Q: What does r²SCAN+U shifted to the HSE06 gap give for cubic Gd₂Mn₂O₇ (space group Fd3̄m)?
A: The α_dir(589 nm) is 0.00 per μm and the ideal PCE at 0.5 μm absorber thickness (direct transitions only) is 9.3 %.

Task: estimate the r²SCAN result for orthorhombic RhPt₃Ga₂ (space group Pmc2₁).
Answer: occupation n_4p per Ga atom 2.2 and occupied Ga 4p band center relative to the Fermi level -4.57 eV

Q: What does r²SCAN+rVV10 give for RuBi4 (space group P4/nbm)?
A: The shear modulus μ is 25.9 GPa, the modulus of elasticity in tension is 69.1 GPa, the Poisson's ratio σ is 0.33, the theoretical density is 11.7 g/cm^3, the bulk modulus (K) is 66.8 GPa and the universal elastic anisotropy index is 2.3.

Q: What does r²SCAN+rVV10 give for monoclinic C₂₁H₁₇NO (space group P2₁)?
A: The density of states effective mass for electrons is 7.7 m_0, the effective density of states in the conduction band at 300 K is 5.3e+20 per cm³, the gap to the next-higher conduction band is 0.00 eV, the effective mass (holes) is 5.2 m_0, the hole density-of-states effective mass is 3.5 m_0 and the 300 K effective density of valence-band states N_V is 1.7e+20 per cm³.

Task: estimate the r²SCAN result for triclinic Gd₂Cu(SO₄)₂(TeO₃)₂ (space group P1̄).
Answer: hydrostatic pressure coefficient of the energy gap 35.6 meV/GPa, calculated ∂E_g/∂(ln V) -1.95 eV, calculated volume deformation potential of the minimum direct band gap -2.02 eV, logarithmic derivative of the magnetic moment with respect to volume 0.00 and bulk modulus (K) 54.9 GPa

Q: What does r²SCAN+rVV10 give for monoclinic K₂ThSe₃ (space group C2/m)?
A: The density of states effective mass for electrons is 1.2 m_0, the effective density of states in the conduction band at 300 K is 3.2e+19 per cm³, the gap to the next-higher conduction band is 0.20 eV, the effective mass (holes) is 3.8 m_0, the hole density-of-states effective mass is 8.6 m_0 and the 300 K effective density of valence-band states N_V is 6.3e+20 per cm³.

Q: What does r²SCAN+rVV10 give for rhombohedral KPbSCl (space group R3m)?
A: The m_n* parallel to the (001) plane is 0.36 m_0 and the effective mass of electrons along the crystallographic c axis is 2.1 m_0.

Task: estimate the r²SCAN result for orthorhombic PrNiIn₄ (space group Cmcm).
Answer: energy width ΔE of the hyperbolic window 0.00 eV and average imaginary part of the interband relative permittivity (800–2500 nm) 43